First-principles data

intermetallic Zr2Cu3Be (P63/mmc) was studied in DFT (r2SCAN) (remark: the magnetic order is undecided), where its magnetization M equals 0.17 Bohr magnetons per atom. SrO (Pm-3m) was studied in DFT (r2SCAN), where its magnetization M equals 0.00 Bohr magnetons per atom. Cu2ZnTcO6 (copper zinc technetium oxide) (P1) was studied in r²SCAN+rVV10, where its magnetization M equals 0.10 Bohr magnetons per atom. Within DFT (r2SCAN), intermetallic ScZrAl4 (F-43m) is found to have a magnetization M of 0.00 Bohr magnetons per atom. SrBiO3 (strontium bismuth oxide) (I4/m) was studied in r²SCAN+rVV10, where its magnetization M equals 0.00 Bohr magnetons per atom. Ac2NiMnO6 (actinium nickel manganese oxide) (Fm-3m) was studied in r²SCAN+U, where its magnetization M equals 0.50 Bohr magnetons per atom. Within DFT (r2SCAN), CsNaTiO3 (Cmcm) is found to have a magnetization M of 0.00 Bohr magnetons per atom. Li2CoO3 (lithium cobalt oxide) (C2/c) was studied in r²SCAN+U, where its magnetization M equals 0.00 Bohr magnetons per atom. Within DFT (r2SCAN), As2P2Te (P212121) is found to have a magnetization M of 0.00 Bohr magnetons per atom. lead metagermanate (R-3) was studied in r²SCAN+rVV10, where its magnetization M equals 0.00 Bohr magnetons per atom. Within DFT (PBE), KMg4Sb3 (potassium magnesium antimonide) (R-3m) is found to have a magnetization M of 0.00 Bohr magnetons per atom. Within hybrid DFT (HSE06), lithium metatitanate (C2/m) is found to have a magnetization M of 0.00 Bohr magnetons per atom.